bare, unpassivated amorphous InGaZnO4, O atom (bonded to C, and to Zn of the surface) of intact adsorbed W(CO)6, coverage 0.86 per nm²
functional: r2SCAN on r2SCAN+rVV10 geometries
remark: one small patch, and a learned potential made the glass; a bond of the surface opens
ground-state Bader charge of O: -1.25 e
O Bader charge (core-hole state, incl. hole charge): -0.76 e
number of electrons gained by the adsorbate on core-hole formation from Bader analysis, which overestimates the charge transfer: 0.29

α-cristobalite SiO2(101) slab with single (Q3) silanols at a coverage of 4.9 nm⁻², O atom (in C4H13N2OSn; bonded to H and Sn; accepting an H bond from O, donating an H bond to O) of the adsorbed product of the step O-Sn(NMe2)3* + H2O → O-Sn(NMe2)2(OH)* + HNMe2 (earlier: Sn(NMe2)4 binds at O-H and loses NMe2 as HNMe2), coverage 0.61 per nm²
functional: r2SCAN on r2SCAN+rVV10 geometries
remark: the product may have lower forms
ground-state Bader charge of O: -1.25 e
O Bader charge (core-hole state, incl. hole charge): -0.80 e
number of electrons gained by the adsorbate on core-hole formation from Bader analysis, which overestimates the charge transfer: 0.15

hexagonal La2O3 (P-3m1), interstitial H next to interstitial H, charge +2, on the O site with 4 La at 2.37 to 2.45 Å
functional: DFT-r2SCAN
Q_O (Bader, single atom at r = 0.3 Å from the defect centre): -1.39 e
Q_La (Bader, single atom at r = 2.1 Å from the defect centre): 2.04 e
2-atom average of the O net atomic charge (Bader) at 2.6 Å from the defect center: -1.42 e
3-atom average of the La net atomic charge (Bader) at 2.7 Å from the defect center: 2.08 e
Q_O (Bader, single atom at r = 3.2 Å from the defect centre): -1.42 e
Q_O (Bader, single atom at r = 3.4 Å from the defect centre): -1.37 e

monoclinic HfO2, C–Zr complex (C_O–Zr_Hf), charge -2, on the O site with 4 Hf at 2.14 to 2.25 Å
functional: DFT-r2SCAN
Q_O (Bader, single atom at r = 4.6 Å from the defect centre): -1.30 e

hydroxylated rutile SnO2(110), with 4.7 terminal OH and 4.7 bridging OH per nm², surface O atom (bonded to H and Sn, and to Hf of the adsorbate; 0.1 Å above the adsorbate-free surface's top heavy atom) beside the adsorbed product of the step O-H* + HfCl4 → O-HfCl3* + HCl, coverage 0.78 per nm²
functional: r2SCAN on r2SCAN+rVV10 geometries
remark: the product may have lower forms
ground-state Bader charge of O: -1.29 e
O Bader charge (core-hole state, incl. hole charge): -1.00 e

B4 ZnO, In–Sn complex (In_Zn–Sn_Zn), charge +1
functional: DFT-r2SCAN
Q_O (Bader, single atom at r = 3.6 Å from the defect centre): -1.28 e
Q_Zn (Bader, single atom at r = 3.6 Å from the defect centre): 1.27 e
Q_O (Bader, single atom at r = 3.7 Å from the defect centre): -1.28 e
Q_Zn (Bader, single atom at r = 3.7 Å from the defect centre): 1.26 e
Q_Zn (Bader, single atom at r = 4.3 Å from the defect centre): 1.27 e

sapphire (Al2O3), C–N complex (C_Al–N_O), charge 0, atom: O with 1 C at 1.36 Å and 2 Al at 1.97 to 2.21 Å, 1.4 Å from the defect
functional: DFT-r2SCAN
ground-state Bader charge of O: -1.40 e
defect-induced change in the Bader charge on oxygen: 0.27 e

gaseous dicobalt octacarbonyl (Co2(CO)8), O atom (bonded to C; O-C 1.14 Å; one of 6 alike), isolated molecule
functional: r2SCAN on r2SCAN+rVV10 geometries
ground-state Bader charge of O: -1.12 e
O Bader charge (core-hole state, incl. hole charge): -0.66 e
highest minus lowest initial-state O 1s core-level shift (CLS) among like atoms: 0.21 eV

OH-terminated m-ZrO2(-111) (4.5 bridging OH nm⁻²), O atom (bonded to C, and to Zr of the surface) of intact adsorbed Mo(CO)6, coverage 0.75 per nm²
functional: r2SCAN on r2SCAN+rVV10 geometries
ground-state Bader charge of O: -1.19 e
O Bader charge (core-hole state, incl. hole charge): -0.73 e
number of electrons gained by the adsorbate on core-hole formation from Bader analysis, which overestimates the charge transfer: 0.07

H-covered Si(100)-p(2×1) with all dimers doubly occupied (one H per dimer Si), O atom (in C2HF3O2; bonded to H and C) of reacted CF3COOH (inserted into a surface Si-Si bond), coverage 0.85 per nm²
functional: r2SCAN on r2SCAN+rVV10 geometries
remark: other products may be lower
ground-state Bader charge of O: -1.17 e
O Bader charge (core-hole state, incl. hole charge): -0.77 e
number of electrons gained by the adsorbate on core-hole formation from Bader analysis, which overestimates the charge transfer: 0.23

clean (110) surface of molybdenum, O atom (bonded to C and Si) of intact adsorbed Si(OEt)4, coverage 0.89 per nm²
functional: r2SCAN on r2SCAN+rVV10 geometries
remark: partly dissociated, with a bond stretched by over 18%; the hole is probably overscreened in this small cell
O Bader charge (core-hole state, incl. hole charge): -0.80 e
number of electrons gained by the adsorbate on core-hole formation from Bader analysis, which overestimates the charge transfer: 0.61

metal-insulator-metal stack (amorphous HfO2, TiN(001) electrodes, O excess of 5.2 atoms/nm²), O atom (bonded to 3 Hf at 2.03 to 2.23 Å; 2.6 Å from the defect's centre; 4.5 Å into the amorphous HfO2 from the electrode's outer plane) at an O vacancy (4.2 Å into the amorphous HfO2 from the electrode's outer plane) in a stack
functional: DFT-r2SCAN
remark: one small model of the interface; the stack has a lower, rebuilt form; includes a wider rearrangement of the stack; atoms move off their sites; the defect has rebonded away from its first site
ground-state Bader charge of O: -1.34 e
core-hole-induced increase in on-site electron occupation for bands within about 1 eV of EF: 0.00

pristine NiSi(010) in the Pnma setting with b as the smallest lattice parameter, O atom (bonded to C, and to Si of the surface) of intact adsorbed CF3COOH, coverage 0.89 per nm²
functional: r2SCAN on r2SCAN+rVV10 geometries
remark: the thin slab distorts; the surface is metastable, as it has a lower form; at best metastable, as a reacted form is lower
ground-state Bader charge of O: -1.39 e
O Bader charge (core-hole state, incl. hole charge): -0.83 e
number of electrons gained by the adsorbate on core-hole formation from Bader analysis, which overestimates the charge transfer: 0.42

clean Si-Co-Si trilayer-terminated CoSi2(111), O atom (bonded to H and C, and to Si of the surface) of intact adsorbed EtOH, coverage 0.91 per nm²
functional: r2SCAN on r2SCAN+rVV10 geometries
ground-state Bader charge of O: -1.33 e
O Bader charge (core-hole state, incl. hole charge): -0.91 e
number of electrons gained by the adsorbate on core-hole formation from Bader analysis, which overestimates the charge transfer: 0.41

Si2N2O (Cmc21, no. 36), vacancy–H complex (V_O–H_i), charge -1, atom: O with 2 Si at 1.62 to 1.64 Å, 3.4 Å from the defect
functional: DFT-r2SCAN
ground-state Bader charge of O: -1.65 e
defect-induced change in the Bader charge on oxygen: -0.01 e

2H-MoS2 (P63/mmc), O on S's site next to O on S's site, 2H polytype, at the measured lattice, charge 0, atom: O with 3 Mo at 2.06 Å and 1 O at 2.35 Å, part of the defect
functional: DFT-r2SCAN
ground-state Bader charge of O: -1.02 e